{"formula": "Ru2FeLaSr2O9", "sg": "P-3m1", "xc": "r²SCAN", "net spin moment [μ_B/atom]": 0.60}
{"formula": "Sc3SiN", "sg": "P4/mbm", "xc": "r²SCAN", "D(E) averaged from about 0.4 eV below to about 0.4 eV above E_F [states/eV per atom]": 0.676}
{"formula": "MoCs2Br5", "sg": "P4/mmm", "xc": "HISS", "remark": "not the ground state", "C44 [GPa]": 5.00, "largest local magnetic moment (spin contribution) [μB]": 2.452, "Poisson's ratio ν_H in the Hill approximation": 0.251, "longitudinal sound speed in the polycrystalline material [km s⁻¹]": 2.223, "transverse sound velocity v_t of the polycrystalline aggregate [km s⁻¹]": 1.283, "Debye temperature from elastic constants [K]": 123.9}
{"formula": "In6Au2PtPd3", "sg": "Immm", "xc": "LDA", "remark": "doubtful: it includes the strain energy of another functional's geometry", "ΔH_f [eV per atom]": -0.37}
{"formula": "Zr3Zn2O8", "sg": "C2/m", "xc": "r²SCAN+D3(BJ)-ATM", "conduction-band effective mass [m₀]": 0.76}
{"formula": "TiNi5Sb", "sg": "P4/mmm", "case": "on the lattice of TiPd5Sb", "xc": "PBEsol+DMFT", "highest long-lived on-site d-electron moment in the paramagnetic (PM) phase [μB]": 0.106, "maximum instantaneous local moment of a d shell [μB]": 1.620, "QP mass enhancement": 1.557}
{"formula": "zinc-blende GaN", "sg": "F-43m", "observed": "band gap = 3.3 eV (zincblende, 0 K, direct)", "xc": "HSE", "calculated VBM–CBM gap [eV]": 3.04}
{"formula": "Nb3Ta4", "sg": "P6/mmm", "case": "-3.6% biaxial strain parallel to (0001), zero out-of-plane strain", "xc": "r²SCAN", "remark": "without LO-TO splitting", "highest Γ-point phonon frequency [1/cm]": 367}
{"formula": "Ga2SeSTe", "sg": "Cc", "xc": "GGA-PBEsol", "reciprocal of the direction-averaged inverse hole effective mass [m₀]": 0.431, "highest zone-center phonon frequency of the computed cell [1/cm]": 351.5, "E_mix (ref. Ga2Se2Te and Ga2S2Te, both I41md) [meV/atom]": -0.272}
{"formula": "KGeTaO5", "sg": "C2/c", "xc": "HSE", "calculated min. direct gap [eV]": 5.089}
{"formula": "AuBa2O2Cl", "sg": "R-3m", "case": "(11-20) biaxial strain, ε = +1%", "xc": "HSE", "calculated VBM–CBM gap [eV]": 3.58}
{"formula": "CdBa2B2O6", "sg": "C2/m", "case": "ε_[010] = +3%, uniaxial", "xc": "r²SCAN", "cell volume per atom [Å^3/atom]": 13.8}
{"formula": "ordered AlAs0.4Sb0.6", "sg": "R-3m", "xc": "r²SCAN-L", "D(E) averaged from about 0.2 eV below to about 0.2 eV above E_F [states/eV per atom]": 0.416}
{"formula": "Rb2AsBr5", "sg": "I4mm", "xc": "PET-OMat-S (machine-learned potential)", "ΔH_f [eV per atom]": -1.27}
{"formula": "PdPtRhNb", "sg": "I-4m2", "xc": "r²SCAN+SOC", "ΔH_f [eV per atom]": -0.57}
{"formula": "Rh2IrTe3S6", "sg": "C2/m", "xc": "HISS", "D(E) averaged from about 0.4 eV below to about 0.4 eV above E_F [states/eV per atom]": 0.221}
{"formula": "In3AlSb2As2", "sg": "R3m", "xc": "MACE-MPA-0 (machine-learned potential)", "lowest ω_opt(Γ) (< 0 if imaginary) [1/cm]": 29.94}
{"formula": "CuAu2FrTe2", "sg": "C2/m", "xc": "r²SCAN", "cell volume per atom [Å^3/atom]": 35.4}
{"formula": "ZrWO4", "sg": "Pc", "xc": "r²SCAN", "ΔH_f [eV per atom]": -2.70}
{"formula": "W4Pd", "sg": "Fmmm", "xc": "HSE03", "D(E) averaged from about 0.2 eV below to about 0.2 eV above E_F [states/eV per atom]": 0.504}
{"formula": "α-PbO", "sg": "P4/nmm", "case": "+1.5% biaxial strain in the (110) plane", "xc": "rVV10", "strain-induced change in total energy [meV/atom]": 2.476, "half-trace of the in-plane stress tensor (compression negative) [GPa]": 1.233}
{"formula": "Ba4Ge3O10", "sg": "I4/mmm", "case": "ε_[110] = -0.75%, uniaxial", "xc": "HSE", "calculated VBM–CBM gap [eV]": 2.14}
{"formula": "In2Cu2SeSTe2", "sg": "C2", "xc": "r²SCAN", "density ρ [g cm⁻³]": 5.675, "mean NN distance [angstrom]": 2.453, "lattice parameter a [angstrom]": 13.31, "lattice parameter b [angstrom]": 5.942, "unit-cell parameter c [angstrom]": 5.981, "conventional unit-cell parameter β [degrees]": 116.6}
{"formula": "InAgSc2", "sg": "Fm-3m", "xc": "SevenNet-0 (machine-learned potential)", "ΔH_f [eV per atom]": -0.40}